Calculated properties

Compound  Symmetry  Case  Theory  Remark  Formation energy [eV]
In5PAs3Sb  Cm  neutral Sb-on-As antisite (site 1 of 3), 30-atom cell, from the pure elements  PBE+D3  doubtful: it includes the strain energy of another functional's geometry  0.49
novgorodovaite (CaCH2O3Cl)  -  neutral vacant Cl site (Va_Cl), 32-atom simulation cell, with respect to the elemental phases  MACE-MPA-0 (machine-learned potential)  -  2.12